Simulation summary

Calculations on the (001) surface of Sc2TiO5 in Cmcm (20.0 Å film) with r2SCAN+D3(BJ) yield an ionization energy of 7.63 eV.
With HSE06 hybrid DFT, we obtain for a two-dimensional structure of ZnB2C8N8 an ionization energy of 10.82 eV.
With HSE12, we obtain for the (110) CsRbTe3 surface in #36 (6.8 Å thick layer) an ionization energy of 4.47 eV.
With HLE16, we obtain for a two-dimensional structure of HgSe in #62 (3-layer stack) an ionization energy of 6.78 eV. In experiments on HgSe (F-43m), the ionisation energy is 5.8 eV (photoelectric threshold).
With r2SCAN+rVV10, we obtain for the (11-20) RbKZn2P2 surface in #164 (4.0 Å thick layer) an ionization energy of 3.21 eV.
Calculations on a two-dimensional structure of CaThI6 in #12 (1 ML) with HISS+SOC yield an ionization energy of 7.25 eV.
Calculations on a Zn-for-Cr substitution (Zn_Cr) in a sheet of CrPS3Te (1-in-6 replacement) with r2SCAN meta-GGA yield an ionization energy of 5.99 eV.
Calculations on the (100) MgBeZn2O4 surface in #121 (8.8 Å thick layer) with r2SCAN meta-GGA yield an ionization energy of 6.37 eV.
Calculations on the (100) Cd3Zn2S3Se2 surface in #44 (6.0 Å thick layer) with DFT (PBEsol) yield an ionization energy of 5.53 eV.
Calculations on a (010) slab of lapieite (CuNiSbS3) (11.1 Å thick layer) with optB86b-vdW yield an ionization energy of 5.28 eV.
Calculations on the (0001) MgSnP surface in #166 (9.1 Å thick layer) with r2SCAN+SOC yield an ionization energy of 3.12 eV.
With WC, we obtain for the (010) Ca2PF surface in #59 (8.5 Å thick layer) an ionization energy of 2.15 eV.
Calculations on a (010) slab of MgCdZn3Te5 (thickness: approx. 9 Å, indexing: ordered cell) with HSE06 hybrid DFT yield an ionization energy of 5.85 eV.
Calculations on the (010) surface of Pb6S5Te in C2/m (12.8 Å film) with AM05 yield an ionization energy of 4.39 eV.
Calculations on a sheet of Hf2SSe3 in Pmn21 (1 layer) with r2SCAN+D3(BJ) yield an ionization energy of 5.98 eV.
Calculations on the (11-20) RbGeSbBr6 surface in #149 (7.2 Å thick layer) with PBEsol+D3(BJ) yield an ionization energy of 5.94 eV.